{"compound": "O3 adsorbed on hydroxylated wurtzite ZnO(10-10), with 3.0 terminal OH, 3.0 bridging OH and 3.0 H2O per nm²", "system": "coverage 0.75 per nm², intact", "method": "r²SCAN+rVV10", "remark": "the gap nearly closes, so it's sensitive to the cell and method", "shortest nonbonded distance from adsorbate O to surface Zn [Å]": 2.69, "largest change in O-O bond length on adsorption [Å]": 0.020}